DFT results

TaSi4C5 (space group P3m1), +1.5% biaxial strain in the (0001) plane by PBEsol → density of states within about 0.2 eV of the Fermi level 0.249 states/eV per atom, energy relative to the unstrained cell 7.648 meV/atom, mean in-plane stress, positive in tension 7.339 GPa
AgAl$_{3}$ (space group P4/mmm), -3% biaxial strain in the (001) plane by r2SCAN (remark: doubtful) → density of states within about 0.2 eV of the Fermi level 0.319 states/eV per atom, mean Fermi velocity 10.01 10⁵ m/s
In$_{2}$AlAsSb$_{2}$ (space group P3m1), +0.8% biaxial strain in the (0001) plane by PBE (remark: doubtful) → density of states within about 0.2 eV of the Fermi level 0.052 states/eV per atom
Pt2Mo-type VNi$_{2}$, +2% uniaxial strain along [100] by r2SCAN → density of states within about 0.2 eV of the Fermi level 0.854 states/eV per atom, mean Fermi velocity 3.379 10⁵ m/s, energy relative to the unstrained cell 2.363 meV/atom, uniaxial stress, positive in tension 3.041 GPa
TaGaAs (space group C2) by PBEsol → density of states within about 0.2 eV of the Fermi level 0.429 states/eV per atom
Tl$_{3}$InGa$_{2}$C$_{3}$ (space group P$\bar{6}$2m) by PBEsol → density of states within about 0.2 eV of the Fermi level 0.295 states/eV per atom
vanadium trichloride, two-dimensional crystal, -1.2% biaxial strain in its plane by PBE → density of states within about 0.2 eV of the Fermi level 0.999 states/eV per atom, spin polarisation near the Fermi level 100 %, largest spin moment on one atom 1.901 μB, energy relative to the unstrained cell 2.533 meV/atom, mean in-plane stress, positive in tension -0.300 N/m
Co$_{5}$Pd$_{3}$ (space group C2/m), -4.5% uniaxial strain along [010], other dimensions held by vdW-DF-cx → density of states within about 0.2 eV of the Fermi level 0.977 states/eV per atom, spin polarisation near the Fermi level -71.57 %, largest spin moment on one atom 1.790 μB